{"formula": "orthorhombic Sr2BN2F", "sg": "Pnma", "case": "As(N) (6-fold site), 1 in 16", "xc": "r2SCAN meta-GGA", "calculated largest energy gap near the Fermi level [eV]": 2.785, "calculated energy gap between occupied and unoccupied states [eV]": 2.785}
{"formula": "trigonal ZrTa5Al2C4", "sg": "P-3m1", "xc": "r2SCAN meta-GGA", "density of electronic states g(E) within roughly 0.4 eV on either side of the Fermi level [states/eV per atom]": 0.238}
{"formula": "tetragonal IrCo2Pt", "sg": "P4/nmm", "case": "(100) slab, 5.6 Å film", "xc": "r2SCAN meta-GGA", "remark": "doubtful: it includes the strain energy of another functional's geometry", "E_surf [J/m^2]": 2.33}
{"formula": "GdVO4", "sg": "I41/a", "case": "S substituting for O, 1 in 16", "xc": "HSE12", "calculated largest energy gap near the Fermi level [eV]": 3.199, "calculated energy gap between occupied and unoccupied states [eV]": 3.199, "net spin magnetic moment per cell [μB]": 28, "max. atomic spin moment m_s [μB]": 6.956}
{"formula": "monoclinic CoPdNi3", "sg": "Cm", "xc": "PET-OMat-S (machine-learned potential)", "ΔH_f [eV/atom]": 0.04}
{"formula": "GeSSe", "sg": "Pmm2", "case": "sheet, 1 layer", "xc": "HSE06+D3", "calculated band-gap energy [eV]": 1.54}
{"formula": "YRh4Si2", "sg": "P42/mnm", "case": "neutral Rh-on-Si antisite, 28-atom cell", "xc": "r2SCAN meta-GGA", "density of electronic states g(E) within roughly 0.4 eV on either side of the Fermi level [states/eV per atom]": 0.648}
{"formula": "tetragonal TiRh5Zn2", "sg": "I4/mmm", "case": "Ti(Zn)×, 32-atom cell, from the pure elements", "xc": "SOGGA", "remark": "doubtful: it includes the strain energy of another functional's geometry", "defect formation energy [eV]": -1.17}
{"formula": "orthorhombic Zr5In", "sg": "Cmmm", "case": "(010) slab, 6.8 Å film", "xc": "HSE06 hybrid DFT", "calculated band-gap energy [eV]": 0.00}
{"formula": "trigonal Ti6GaSn2", "sg": "P31m", "xc": "r2SCAN meta-GGA", "lattice parameter along the a axis [Å]": 7.264, "c lattice constant [Å]": 3.575}
{"formula": "SrWO4", "case": "film, in (010) orientation,, about 12 Å thick (on the ordered crystal's own axes), with S for the outermost O", "xc": "HSE06 hybrid DFT", "VBM depth below vacuum [eV]": 6.96}
{"formula": "trigonal KAgZrF6", "sg": "P312", "case": "Br(F), 8.33% Br", "xc": "DFT (PBEsol)", "c lattice constant [Å]": 5.603, "mean dopant–nearest-neighbour distance [Å]": 2.491, "atomic volume change ΔΩ/Ω_0 [%]": 5.459}